Calculations on interstitial N in wurtzite AlN (P63mc) (charge -1, Cs symmetry, atom: the defect's N, with 1 N and 4 Al as neighbours) with r²SCAN yield a single-atom spring constant k_max along the stiffest direction with all other atoms clamped of 43.4 eV/Å², an intermediate principal value of the onsite force-constant tensor Φii (all other atoms clamped) of 21.7 eV/Å² and a minimum principal value of the onsite force-constant tensor Φii (all other atoms clamped) of 6.95 eV/Å².

With r²SCAN, we obtain for an O atom (bonded to 3 Ga and 1 Zn; 3.34 Å from the defect) at an O vacancy holding one H (charge +1; as H on metal; the missing O was bonded to 3 Ga; nearest metals Ga at 1.8 Å, Ga at 1.8 Å, Ga at 2.0 Å, Zn at 2.9 Å and Ga at 3.0 Å) in a-GaZnO (Ga:Zn = 5:1) (remark: not checked against measurements; a learned potential made the glass; without the cell's charged background, about 0.2 eV higher per unit of positive charge; with the core hole its sign may differ) an initial-state O 1s core-level shift (CLS) from the mean O binding energy in the defect-free film of -0.05 eV and an initial-state contribution to the O 1s binding energy shift, referenced to the same atom with no defect present of 0.11 eV.